Crystal & Symmetry & Case & Method & Remark & Distance from the Se atom to its nearest neighbour, W (charge 0) [Å] & Displacement of the Se atom from the lattice site (charge 0) [Å] \\
\hline
tungsten(VI) oxide & P2_1/c & Se_O, 4e position, CN = 2 (W), average neighbour distance 1.97 Å & DFT-HSE06 & this charge state isn't settled & 2.27 & 0.83 \\